crystal, space group, case, theory, remark, highest zone-center phonon frequency [cm-1]
Ir5 Nb4 Ni3, Pm, -, SevenNet-0 (machine-learned potential), without LO-TO splitting, 276
Co2 Sn1 Ti1, P4/mmm, "+1% biaxial strain parallel to (001), zero out-of-plane strain", DFT-PBEsol, without LO-TO splitting, 269
HfVO4, I-4m2, -, SevenNet-0 (machine-learned potential), without LO-TO splitting, 574
LaAg2Al2, I4/mmm, -, PET-MAD-S 1.6 (machine-learned potential), doubtful: it relaxed to a cell whose proportions differ from the given one's by over 8%; without LO-TO splitting, 333
Ag1 Au1 Ni2 Pb4, P2/m, -, DFT-PBEsol, without LO-TO splitting, 201
Co1 Ni5, Cmmm, -, EAM (force field), without LO-TO splitting, 319
Co3 Ru1 Sc4, P4/mmm, -, SevenNet-l3i5 (machine-learned potential), without LO-TO splitting, 282
Lu2 N3 O1 Ta1, Immm, -, HISS, without LO-TO splitting, 828
L12 YAl3, -, -, DFT-r2SCAN, without LO-TO splitting, 304
Mn5FeCo4, P4/mmm, -, SevenNet-l3i5 (machine-learned potential), without LO-TO splitting, 285
Li1 O6 Ti2 Y1, R3, -, SevenNet-l3i5 (machine-learned potential), without LO-TO splitting, 774
Co6 Fe1 Ge1, P-6m2, -, DFT (LDA), without LO-TO splitting, 310
BaHfPb2O6, P4mm, -, MACE-MPA-0 (machine-learned potential), without LO-TO splitting, 681
La1 N1 Sc2 Zn1, P4/mmm, -, HISS, without LO-TO splitting, 425
Ca2Pd4AgSb3, P-4m2, -, PET-OMat-S (machine-learned potential), without LO-TO splitting, 210
Pd5 Zr3, P4/mmm, -, DFT-PBEsol, without LO-TO splitting, 220
LaYMgAl, P4mm, -, PET-OMat-S (machine-learned potential), without LO-TO splitting, 212
Al1 Ru2 Ti3, P4/mmm, -, DFT-PBEsol, without LO-TO splitting, 355
YCu2Al3, P6/mmm, -, DFT-PBEsol, without LO-TO splitting, 472
Ba1 La5 Se8, I-4, -, DFT-PBEsol, without LO-TO splitting, 169
HfTiTa2Si8, P2, -, PET-OMat-S (machine-learned potential), without LO-TO splitting, 403
Pd7 Pt3, Amm2, -, EAM (force field), without LO-TO splitting, 208
Bi1 Co1 Hf3, P2_1/m, -, PET-OMat-S (machine-learned potential), without LO-TO splitting, 264
ordered Sn1.5Si1.5N4, C2, -, PET-OMat-S+D3(BJ) (machine-learned potential), without LO-TO splitting, 927